Computed values

Q: What does r²SCAN molecular dynamics give for the recoil ejection of SiH from the surface of hydrogen-terminated silicon (100) in the 2×1 reconstruction (one H at each end of every dimer) (kick 25° from the outward normal at a random open azimuth to the group SiH as a whole, which has 3 Si-Si bonds to the surface and whose Si lies 1.39 Å below the highest atom, 1.18 nm² cell at 0 K, one trajectory after a recoil of 9.44 eV)?
A: The largest force drawing SiH back toward the surface is 4.52 eV/Å, the SiH displacement along the outward normal at peak force is 1.10 Å, the polar ejection angle θ of SiH at the moment of escape is 59 deg, the translational kinetic energy of SiH parallel to the surface at the moment of escape is 0.52 eV, the internal (rotational + vibrational) kinetic energy of the ejected SiH as it comes clear is 0.05 eV and the kinetic energy of the substrate when the SiH group clears the surface is 0.82 eV.